{"compound": "Pnma GeSe(100) on R-3m B6O(10-11)", "method": "r²SCAN+rVV10 with HSE06 band edges", "valence band offset of GeSe with respect to B₆O [eV]": 0.243, "conduction band offset of GeSe with respect to B₆O [eV]": -1.23}